{"compound": "Cs2MoOBr5(100) slab", "space_group": "I4mm", "system": "15.0 Å thick layer", "method": "r²SCAN+D3(BJ)", "remark": "doubtful: it includes the strain energy of another functional's geometry", "E_surf [J/m²]": 0.2}
{"compound": "BaAg2Al", "space_group": "R-3m", "system": "(10-10) surface, 7.9 Å film", "method": "PBEsol", "E_surf [J/m²]": 0.9}
{"compound": "ZrRu2Si2", "space_group": "I4/mmm", "system": "(100) surface, 6.1 Å film", "method": "r²SCAN+SOC", "E_surf [J/m²]": 2.5}
{"compound": "CaPtGa2(001) slab", "space_group": "Cmcm", "system": "13.8 Å thick layer", "method": "BEEF-vdW", "remark": "doubtful: it includes the strain energy of another functional's geometry", "E_surf [J/m²]": 1.0}
{"compound": "HfZr2SiC4(11-20) slab", "space_group": "P3m1", "system": "6.9 Å thick layer", "method": "PBEsol", "E_surf [J/m²]": 1.6}
{"compound": "Ti2Ru3Al(101) slab", "space_group": "P4/mmm", "system": "8.6 Å thick layer", "method": "LDA (VWN)", "remark": "doubtful: it includes the strain energy of another functional's geometry", "E_surf [J/m²]": 3.2}
{"compound": "BaAgF5", "space_group": "P-1", "system": "(001) surface, 7.6 Å film", "method": "r2SCAN", "E_surf [J/m²]": 0.2}
{"compound": "Mg7InSn2(100) slab", "space_group": "I4/mmm", "system": "9.6 Å thick layer", "method": "r2SCAN", "E_surf [J/m²]": 0.6}
{"compound": "TiPt5(100) slab", "space_group": "Cmmm", "system": "5.8 Å thick layer", "method": "TM", "remark": "doubtful: it includes the strain energy of another functional's geometry", "E_surf [J/m²]": 2.7}
{"compound": "LaCo2Ga5", "space_group": "Immm", "system": "(100) surface, 7.9 Å film", "method": "LDA", "remark": "doubtful: it includes the strain energy of another functional's geometry", "E_surf [J/m²]": 1.5}
{"compound": "CaNiAsN(100) slab", "space_group": "P4/nmm", "system": "3.7 Å thick layer", "method": "LDA", "remark": "doubtful: it includes the strain energy of another functional's geometry", "E_surf [J/m²]": 1.3}
{"compound": "CsCrTe2(11-20) slab", "space_group": "R-3m", "system": "6.2 Å thick layer", "method": "r2SCAN", "E_surf [J/m²]": 0.3}
{"compound": "TiNbGe2Si2", "space_group": "C2", "system": "(100) surface, 8.5 Å film", "method": "r²SCAN+rVV10", "remark": "doubtful: it includes the strain energy of another functional's geometry", "E_surf [J/m²]": 2.0}
{"compound": "MgZn3O4(010) slab", "space_group": "P21/m", "system": "7.5 Å thick layer", "method": "MACE-MPA-0+D3(BJ) (machine-learned potential)", "E_surf [J/m²]": 2.0}
{"compound": "Sc5Co4Pd", "space_group": "P4/mmm", "system": "(110) surface, 4.3 Å film", "method": "HSE06", "remark": "doubtful: it includes the strain energy of another functional's geometry", "E_surf [J/m²]": 1.8}
{"compound": "K2MnGeF6", "space_group": "R-3", "system": "(10-10) surface, 3.5 Å film", "method": "PBEsol", "E_surf [J/m²]": 0.2}
{"compound": "LaIrRhAs2(100) slab", "space_group": "P4/nmm", "system": "8.6 Å thick layer", "method": "HISS", "remark": "doubtful: it includes the strain energy of another functional's geometry", "E_surf [J/m²]": 1.1}
{"compound": "Cd4S3Te(11-20) slab", "space_group": "R3m", "system": "4.2 Å thick layer", "method": "SG4", "remark": "doubtful: it includes the strain energy of another functional's geometry", "E_surf [J/m²]": 0.2}
{"compound": "SrScAs(100) slab", "space_group": "I4/mmm", "system": "4.4 Å thick layer", "method": "PBEsol", "E_surf [J/m²]": 0.9}
{"compound": "Mg2GeSi2O8(001) slab", "space_group": "C2/m", "system": "22.9 Å thick layer", "method": "optB88-vdW", "remark": "doubtful: it includes the strain energy of another functional's geometry", "E_surf [J/m²]": 1.9}
{"compound": "Hf2Zr2N3", "space_group": "C2/m", "system": "(001) surface, 10.8 Å film", "method": "rev-vdW-DF2", "remark": "doubtful: it includes the strain energy of another functional's geometry", "E_surf [J/m²]": 2.3}
{"compound": "MgAuZn2(100) slab", "space_group": "I4/mmm", "system": "4.0 Å thick layer", "method": "vdW-DF2", "remark": "doubtful: it includes the strain energy of another functional's geometry", "E_surf [J/m²]": 0.8}
{"compound": "Ni3GeSe4", "space_group": "I-42m", "system": "(100) surface, 8.1 Å film", "method": "HISS", "remark": "doubtful: it includes the strain energy of another functional's geometry", "E_surf [J/m²]": 0.5}
{"compound": "CdZn4S2Se3(11-20) slab", "space_group": "R3m", "system": "4.0 Å thick layer", "method": "HSE06", "E_surf [J/m²]": 0.3}